[r²SCAN] La3Pd4Ga4 (space group Immm, orthorhombic): atomic volume = 21 Å3/atom
[r²SCAN] HfNbMoZn (space group P4mm, tetragonal): Hf 5d PDOS at EF (states/eV/Hf atom) = 0.63, Nb 4d PDOS at EF (states/eV/Nb atom) = 1.06, Mo 4d PDOS at EF (states/eV/Mo atom) = 0.82, Zn 3d PDOS at EF (states/eV/Zn atom) = 0.021
[r2SCAN+rVV10 shifted to the HSE06 gap] RbGdZnS3 (space group Cmcm, orthorhombic): threshold energy for direct absorption of 1 per micrometer = 3.76 eV, calculated absorption onset relative to the band gap = 0.15 eV, threshold energy for direct absorption of 10 per micrometer = 4.02 eV, direct-transition absorption coefficient α(589 nm) = 0.00 per μm, ideal solar cell efficiency η (thickness L = 0.5 μm, direct absorption) = 0.4 %
[HSE06] KTlHfF6 (space group P-31c, trigonal): calculated band gap = 6.0 eV
[r2SCAN+U] RaNi2F6 (space group P-31m, trigonal): atomic volume = 16 Å3/atom
[r2SCAN+rVV10] K3Ce3SnSe8 (space group R-3m, rhombohedral): size of the spin moment per cerium atom with spin-orbit interaction included = 0.84 μB, total ms (with SOC) = 2.41 μB per formula unit
[r²SCAN] TiCoAl (space group P-62m, hexagonal): shortest Co–Al bond length = 2.39 Å, shortest Ti–Co bond length = 2.59 Å
[r²SCAN] Gd4Si3S12 (space group P21/c, monoclinic): opposite-spin valence band edge below the VBM = 0.06 eV, conduction band edge splitting ΔEc between spin channels = 0.05 eV